Q: What does DD-RSH-CAM+SOC give for BaYBS4 [No. 12] (on the lattice of BaBiBS4)?
A: The calculated band gap is 3.37 eV.